Formula & System & Theory & Result \\
\hline
gaseous TaO2Br & name: bromodioxotantalum & ωB97X-D3(BJ) & ZPE 0.180 eV \\
gaseous Mo(CO)2(NO)⁺ & singlet, cation of: dicarbonyl(nitrosyl)molybdenum & ωB97X-D3(BJ) & ZPE 0.697 eV; lowest vibrational frequency in the harmonic approximation 90 cm⁻¹; maximum harmonic vibrational wavenumber 2234 cm⁻¹ \\
gaseous Sb(OH)3⁻ & doublet, anion of: trihydroxoantimony & ωB97X-D3(BJ) & ZPE 1.057 eV; lowest vibrational frequency in the harmonic approximation 59 cm⁻¹; maximum harmonic vibrational wavenumber 3882 cm⁻¹ \\
gaseous AlH2(SMe)⁻ & doublet, anion of: dihydrido(methanethiolato)aluminium & ωB97X-D3(BJ) & ZPE 1.387 eV; lowest vibrational frequency in the harmonic approximation 99 cm⁻¹; maximum harmonic vibrational wavenumber 3122 cm⁻¹ \\
gaseous GeCl2(NMe3)⁺ & doublet, cation of: dichloro(trimethylamine)germanium & ωB97X-D3(BJ) & ZPE 3.478 eV \\
gaseous SiF3(Me-amd)⁺ & doublet, cation of: (N,N'-dimethylacetamidinato)trifluorosilane & ωB97X-D3(BJ) & ZPE 3.838 eV \\
gaseous SiH2(OSiMe3)⁻ & singlet, anion of: dihydrido(trimethylsiloxo)silicon & ωB97X-D3(BJ) & ZPE 3.539 eV \\
gaseous LaCl3(NCMe)⁺ & doublet, cation of: (acetonitrile)trichlorolanthanum & ωB97X-D3(BJ) & ZPE 1.357 eV \\